First-principles data

compound & system & functional & remark & result \\
\hline
vapor-phase abstraction reaction of GeH$_{4}$ with hydrogen atoms producing GeH$_{3}$ and H$_{2}$ & - & ωB97M-V//ωB97X-D3(BJ) & this method missed its lab check on activation energies & activation enthalpy at 298 K relative to the separated reactants on the doublet surface 8.5 kJ mol⁻¹ \\
gas-phase reaction HCOOH → CO2 + H2 & - & CCSD(T)//PBE0-D3(BJ) & the same calculation in ωB97M-V missed its lab check on main-group barriers & activation enthalpy at 298 K (one step) 290.8 kJ mol⁻¹ \\
gas-phase reaction Ru(C2H5)Cp(CO)2 + Si(NH2)4 → Ru(NH2)Cp(CO)2 + Si(NH2)3(CH2CH3) & second reactant: a molecular model of an amino group; surface modeled: silicon nitride & ωB97M-V//ωB97X-D3(BJ) & not checked against measurements; another of the model's groups binds in the highest saddle, which may lie too low; part of the path wasn't followed, so the barrier may be higher & H(TS) − H(separated reactants) at 298 K on the singlet (S = 0) surface 217.1 kJ mol⁻¹ \\
gas-phase reaction (CH3)3CNH2 → CH3C(CH2)CH3 + NH3 & - & ωB97M-V//PBE0-D3(BJ) & this method missed its lab check on main-group barriers & activation enthalpy at 298 K (one step) 286.3 kJ mol⁻¹ \\
gas-phase reaction Al(Me-amd)I2 → Al(CH3)I2 + CH3NCNCH3 & Me-amd: N,N'-dimethylacetamidinate & CCSD(T)//PBE0-D3(BJ) & the same calculation in ωB97M-V missed its lab check on main-group barriers; the saddle lies below the separated products; a bond opens before this saddle, over an unknown barrier & activation enthalpy at 298 K (one step) 257.4 kJ mol⁻¹ \\
gas-phase protolysis Ir(EtCp)(cod) + HI → Ir(cod)I + EtCpH & EtCpH: 1-ethylcyclopentadiene, cod: 1,5-cyclooctadiene & ωB97M-V//ωB97X-D3(BJ) & this method missed its lab check on activation energies; the saddle lies below the separated products & H(TS) − H(separated reactants) at 298 K on the singlet (S = 0) surface 66.7 kJ mol⁻¹ \\
the gas-phase protolysis RuCp2 + N2H4 → Ru(NH2NH)Cp + CpH & - & r²SCAN-D4//ωB97X-D3(BJ) & the same calculation in ωB97M-V missed its lab check on activation energies; the saddle lies below the separated products; part of the path wasn't followed, so the barrier may be higher & H(TS) − H(separated reactants) at 298 K on the singlet (S = 0) surface 154.5 kJ mol⁻¹ \\
vapor-phase abstraction reaction of B(CH$_{3}$)$_{3}$ with hydrogen atoms producing B(CH$_{2}$)(CH$_{3}$)$_{2}$ and H$_{2}$ & - & PBE0-D3(BJ)//ωB97X-D3(BJ) & the same calculation in ωB97M-V missed its lab check on activation energies & activation enthalpy at 298 K relative to the separated reactants on the doublet surface 11.3 kJ mol⁻¹ \\
the gas-phase reaction Al(CH3CH(CH2)CH3)2(CH3O) → Al(CH3CH(CH2)CH3)(CH3O)(CH3) + CH3CHCH2 & - & r²SCAN+rVV10//PBE0-D3(BJ) & the same calculation in ωB97M-V missed its lab check on main-group barriers & activation enthalpy at 298 K (one step) 135.4 kJ mol⁻¹ \\
ligand-exchange pathway from Ni(CH$_{2}$CHCH$_{2}$)$_{2}$ + SiH$_{2}$Cl$_{2}$ to Ni(CH$_{2}$CHCH$_{2}$)Cl + SiH$_{2}$ClCH$_{2}$CHCH$_{2}$ in the gas phase & - & PW6B95-D3(BJ)//ωB97X-D3(BJ) & not checked against measurements & H(TS) − H(separated reactants) at 298 K on the singlet (S = 0) surface 69.9 kJ mol⁻¹ \\
gas-phase reaction Ti(OMe)4 + H2O → Ti(OH)(OMe)3 + MeOH & - & PBE0-D3(BJ) & not checked against measurements; the saddle lies below the separated products; the barrier from the reactants' complex may be much higher & one-step enthalpic barrier at 298 K, measured from the isolated reactants 6.3 kJ mol⁻¹; ΔS^‡ of the elementary step at 298 K and 1 bar, vs. separated reactants -172 J/(mol K) \\
gas-phase silylation reaction SiH$_{2}$Cl$_{2}$ + Si$_{2}$Cl$_{6}$ → SiHCl$_{2}$SiCl$_{3}$ + SiHCl$_{3}$ & - & ωB97M-V//ωB97X-D3(BJ) & not checked against measurements & H(TS) − H(separated reactants) at 298 K on the singlet (S = 0) surface 269.9 kJ mol⁻¹ \\